vanadium(IV) oxide, thin film exposing the (110) face, ~13 Å thick, outermost O replaced by Se by DFT-HSE06 → work function 5.66 eV
rhombohedral Nb₂V₃Mo₂(0001) in R3̄m, no. 166, 18.7 Å thick film by DFT-r2SCAN → work function 3.79 eV
monoclinic Zr₂SSeTe₂ in Pm, no. 6, atomically thin sheet, 2 monolayers by r²SCAN+rVV10+SOC → work function 4.95 eV
cubic RuRh₃(111) in Pm3̄m, no. 221, 8.7 Å thick film by DFT-r2SCAN → work function 5.13 eV
HfTi2N in Cmmm, (100) surface, 11.4 Å film by DFT-r2SCAN → work function 4.28 eV
tetragonal Sc₂TaNbGe₂(001) in P4̄m2, no. 115, 22.1 Å thick film by r²SCAN+SOC → work function 2.58 eV
monoclinic MnCoPt₂Ni₂(001) in P2/m, no. 10, 6.3 Å thick film by DFT (LDA) → work function 5.39 eV
orthorhombic CaMg₅Ga₂(010) in Immm, no. 71, 12.6 Å thick film by DFT-HSE06 → work function 3.25 eV
rhombohedral V₃Cr₃Ge₂(101̄0) in R32, no. 155, 9.4 Å thick film by DFT-PBEsol → work function 4.27 eV
orthorhombic La₂Al₂Ge(100) in Cmcm, no. 63, 6.1 Å thick film by DFT-PBEsol (remark: doubtful: the cells may differ in a second way, such as a distortion that only some of them made, so their differences needn't come from the stated change) → work function 3.27 eV
tetragonal Zr₅Mo(101) in P4/mmm, no. 123, 6.4 Å thick film by DFT (LDA) → work function 3.63 eV
tetragonal Mn₅ZnGa₄(110) in P4/mmm, no. 123, 7.6 Å thick film by DFT-PBEsol → work function 4.51 eV
trigonal IrAg₂CuAl₄(112̄0) in P3m1, no. 156, 8.4 Å thick film by DFT-PBEsol (remark: doubtful: the cells may differ in a second way, such as a distortion that only some of them made, so their differences needn't come from the stated change) → work function 4.55 eV
tetragonal HfGeTe(100) in P4/nmm, no. 129, 9.6 Å thick film by DFT-HSE06 → work function 4.48 eV
cubic Ra₂LuMoO₆(110) in Fm3̄m, no. 225, 5.9 Å thick film by DFT-r2SCAN → work function 3.15 eV
cubic PtNiAl₂(110) in Fm3̄m, no. 225, 4.2 Å thick film by DFT-r2SCAN → work function 4.92 eV
rhombohedral Ta₃CSe₃ in R3̄, no. 148, atomically thin sheet, 2 monolayers by rVV10 → work function 4.78 eV
YAuSi in P63mc, (11-20) surface, 10.6 Å film by DFT-HSE06 (remark: doubtful) → work function 3.99 eV
rhombohedral Y₂PtTe(112̄0) in R3̄m, no. 166, 6.1 Å thick film by DFT-PBEsol → work function 3.34 eV
hexagonal CaYS₂(112̄0) in P6₃/mmc, no. 194, 7.7 Å thick film by DFT-HSE06 → work function 2.53 eV
cubic Y₂RhPd(110) in Fm3̄m, no. 225, 7.3 Å thick film by r²SCAN+SOC → work function 3.50 eV
Ru₄CuAl₅, thin film exposing the (110) face, approximately 9 Å thick, {310} in cubic notation by DFT (LDA) → work function 4.58 eV
orthorhombic Au₅Cu₆Zn(001) in Immm, no. 71, 11.8 Å thick film by AM05 → work function 4.55 eV
orthorhombic Ba₃Pd₂Ga₂(100) in Immm, no. 71, 8.7 Å thick film by r²SCAN+SOC → work function 2.60 eV
cubic Bi₂Pd(110) in Fm3̄m, no. 225, 7.2 Å thick film by DFT-HSE06 → work function 4.26 eV
Y₄ZnAl, thin film exposing the (101) face, ~10 Å thick, outermost Y replaced by Lu by DFT-PBEsol → work function 3.13 eV
tetragonal CaCo₄In₆(100) in I4̄2m, no. 121, 9.9 Å thick film by DFT-PBEsol → work function 4.08 eV
Sc3SbSe2 in C2/c, (010) surface, 17.6 Å film by DFT-PBEsol → work function 3.81 eV
orthorhombic VPd₅(010) in Cmmm, no. 65, 22.8 Å thick film by DFT-HSE06 → work function 4.85 eV
tetragonal Nb₂Rh(100) in I4/mcm, no. 140, 6.2 Å thick film by DFT-PBEsol → work function 3.98 eV
Cu5Sb, (010) film, about 8 Å thick, with As for the outermost Sb by DFT-PBEsol → work function 4.61 eV
K2NaBi in P63/mmc, (10-10) surface, 14.8 Å film by DFT-HSE06 → work function 2.60 eV